Simulation summary

Task: estimate the HISS result for a vacant C site neighboring a Sc dopant on a Si site (Va_C–Sc_Si) in 4H-silicon carbide (hexagonal C site plus cubic (k) Si site, M(q = -1) = 0 μ_B, M(q = -2) = 1 μ_B) (remark: the spin is unsure; a lower electronic state was found; such barriers missed their lab check, and real ones can be far lower).
Answer: classical barrier to electron trapping by the defect in charge state -1, from configuration-coordinate curves 0.01 eV and electron capture barrier from Marcus theory (initial charge state -1) 0.01 eV